Simulation summary

With r2SCAN+rVV10//rev-vdW-DF2, we obtain for the reaction Ru(PF3)5(g) + 15 CH3CH(CH3)OH(g) → Ru(s) + 15 CH3C(CH3)O(g) + 5 PH3(g) + 15 HF(g) (remark: this method missed its lab check, putting depositions too far uphill) a ΔEel for the reaction of 23.35 eV, a Gibbs free energy of reaction at 200 °C and 1 bar partial pressure of each gas of 5.78 eV, a Gibbs free energy of reaction at 300 °C and 1 bar partial pressure of each gas of 2.69 eV and a Gibbs free energy of reaction at 400 °C and 1 bar partial pressure of each gas of -0.41 eV.

Calculations on an ordered monolayer of the carboxylic acid C9H18O2 (R-COOH → RCOO* + ½ H2, R = octyl) on unmodified tungsten (110) with rev-vdW-DF2 (remark: this kind of calculation missed its lab check; at one density or more, a carboxylate has bent over, and binds through its carbon too) yield a most favourable monolayer density in terms of energy per molecule (of 3.54, 4.04 and 4.72) of 3.54 molecules/nm².